{"formula": "TiSi2", "sg": "Fddd, orthorhombic", "case": "free-standing (010) nanofilm (thickness 3.09 nm), a < b < c, 45 atomic layers thick, both surfaces Si-terminated, cut 0.72 Å above the next Ti plane", "xc": "RPBE on rescaled r2SCAN geometries", "remark": "this method missed its lab check on elements' work functions", "work function [eV]": 4.34}
{"formula": "initially bare NiSi(010), in the setting Pnma, whose b is the shortest axis, after adsorbing 7.1 S per nm²", "case": "1.13 nm² cell", "xc": "rev-vdW-DF2//r2SCAN+rVV10", "remark": "a rebuilt layer, which a real surface needn't reach; the starting surface has a lower form", "work function [eV]": 5.15, "shift in work function (ΔΦ) caused by the surface modification [eV]": 0.28}
{"formula": "ScAl", "sg": "Pm-3m", "case": "free-standing 0.78 nm diameter [110] nanowire, 12 atoms per repeat, as Al6Sc6", "xc": "PBEsol on rescaled r2SCAN geometries", "remark": "this method missed its lab check on elements' work functions", "work function [eV]": 3.37}
{"formula": "adlayer of cod on Al/Cu-terminated θ-CuAl2(101)", "case": "1.88 nm² cell, cod: 1,5-cyclooctadiene", "xc": "rev-vdW-DF2", "remark": "lies above a mixture of thinner and denser layers in rev-vdW-DF2", "eΦ at an adsorbate coverage of 1.1 per nm² [eV]": 4.30, "mean Bader charge per adsorbate at 1.1 per nm² [e]": -0.73, "eΦ at an adsorbate coverage of 2.7 per nm² [eV]": 4.07, "mean Bader charge per adsorbate at 2.7 per nm² [e]": -0.76}
{"formula": "Cu", "sg": "Fm-3m, cubic", "case": "free-standing (110) nanofilm (thickness 1.14 nm), 9 atomic layers thick, top surface covered by an ordered oxygen overlayer at 5.5 atoms nm⁻²", "xc": "r2SCAN", "remark": "this method missed its lab check on elements' work functions", "WF (avg. of top and bottom faces) [eV]": 4.96}
{"formula": "PdSi", "sg": "Pnma, orthorhombic", "case": "free-standing wire, 0.61 nm across and running along [001],, 12 atoms per unit cell, composition Pd6Si6", "xc": "r2SCAN", "remark": "this method missed its lab check on elements' work functions", "work function [eV]": 4.84}
{"formula": "initially bare Au(100), after adsorbing 8.9 I per nm²", "case": "1.34 nm² cell", "xc": "r2SCAN+rVV10", "remark": "a rebuilt layer, which a real surface needn't reach; this method missed its lab check on level shifts", "work function [eV]": 5.98, "shift in work function (ΔΦ) caused by the surface modification [eV]": 0.86}
{"formula": "CoSi2", "sg": "Fm-3m", "case": "free-standing 1.13 nm thick (110) film, 6 atomic layers, with 5 H atoms/nm² adsorbed in an ordered layer on the top face", "xc": "RPBE on rescaled r2SCAN geometries", "remark": "this method missed its lab check on elements' work functions", "WF (avg. of top and bottom faces) [eV]": 4.74}